## tetragonal Hf2FeAg in #123
r²SCAN results
formation energy: -0.06 eV atom⁻¹

## chloromenite (Cu9O2(SeO3)4Cl6)
r²SCAN results
hull distance: 4 meV per atom
E_coh: 3.59 eV atom⁻¹
mass density: 4.16 g/cm3

## tetragonal W2CoRh in #123
r²SCAN results
5d orbital population per W atom (occupied states): 5.0
occupied W 5d band centre relative to EF: -3.04 eV
3d orbital population per Co atom (occupied states): 7.7
occupied Co 3d band centre relative to EF: -2.75 eV
4d orbital population per Rh atom (occupied states): 8.2
occupied Rh 4d band centre relative to EF: -3.21 eV

## orthorhombic LaSn in #63
r²SCAN results
ρλ figure of merit along the worst transport axis: 85.4 ×10⁻¹⁶ Ω m²